Compound  Space group  System  Functional  Remark  Result
atomic S on the bare (-111) surface of monoclinic HfO2  -  coverage 0.76 per nm²  ωB97M-V//r2SCAN+rVV10  not checked against measurements  adsorption energy (negative if bound) -2.58 eV
silicon (Si)  -  Cu_{i}–Ge_{Si}, charge 0, spin 1/2, about C2v symmetry, nucleus: Cu with 9 Si at 2.42 to 2.76 Å and 1 Ge at 2.79 Å, part of the defect and with the most spin  PBEsol on HSE06 geometries  transition-metal guests' couplings missed their lab check; probably depends on the cell's size  copper-63 isotropic hyperfine parameter 1296 MHz; dipolar ⁶³Cu hyperfine coupling A_dip (A∥ = A_iso + 2A_dip) -0.17 MHz
BaZrO3 perovskite  -  (111) film at +2% biaxial strain, space group R-3c, pseudocubic axes a ≤ b ≤ c  r2SCAN+rVV10  this method missed its lab check; r2SCAN+rVV10 missed a lab check of how strain shifts anatase's soft mode  proportion of the ionic dielectric response along b arising from the soft phonon 0.44; fractional soft-mode contribution to ε_ion along c 0.44
GaAlAs2 in the P-4m2 structure with 6.25% substitution of Ga by Mg (6.8×10²⁰ cm⁻³)  -  ordered alloy, periodic array of neutral dopants, at the undoped r2SCAN lattice  DFT (r2SCAN)  the same calculation in HSE06 missed its lab check  change in m_opt with SOC relative to without SOC (undoped host, RBA, matched hole density) 23 %
V at the Σ3 (111)[1-10] symmetric tilt grain boundary of bcc Mo  -  most stable site, one solute atom per 0.69 nm²  DFT (r2SCAN)  -  nearest Mo neighbor distance of the V solute 2.39 Å; QTAIM charge of the V solute 0.53 e; Hirshfeld magnetic moment of the V solute 0.00 μ_B; Voronoi volume V_V of solute V 14.7 Å3
N_O near the a-HfO2/a-InGaZn4O7 interface  -  0.8 Å into the amorphous InGaZn4O7 from interface 2, at a site bonded to 1 Hf + 1 In + 2 Zn  hybrid DFT (HSE06)  one site in one model; includes a wider rearrangement of the stack; not converged with the cell's size; this method missed its lab check; includes rebonding  optical (vertical) transition level ε_opt(+5→+4) with respect to the valence band maximum of amorphous InGaZn4O7 2.78 eV; Franck-Condon shift in the final state of the +5 → +4 charge transition 1.54 eV; optical (vertical) transition level ε_opt(+4→+5) with respect to the valence band maximum of amorphous InGaZn4O7 0.22 eV; Franck-Condon shift in the final state of the +4 → +5 charge transition 1.03 eV; configuration coordinate displacement ΔQ for the +5/+4 transition 19.5 amu^½ Å
cubic tungsten (W)  Im-3m  Zn randomly substituted for W, 12.0 per 100 lattice sites  r2SCAN on PBEsol geometries  -  density of states at the Fermi level 0.46 states/(eV atom)
free-standing SnO2(110) thin film (rutile, P42/mnm, 2 cation layers)  -  bare  HSE06 on r2SCAN+rVV10 geometries  not checked against measurements; the k-mesh can miss a band edge  E_ea relative to the bulk conduction-band edge (mean of both sides) 6.34 eV